{"formula": "Sn4Se4S", "sg": "Cm", "xc": "r2SCAN", "formation enthalpy [eV per atom]": -0.38}
{"formula": "Ag1 Al1 O4 Si1", "sg": "I-4", "case": "Ga dopant on a Si site (Ga_Si), on 1 of 5 sublattice sites", "xc": "DD-PBE0", "calculated energy separation between the highest filled and lowest empty states [eV]": 0.000, "net spin magnetization integrated over the cell [μB]": 1, "maximum local spin moment [μB]": 0.118}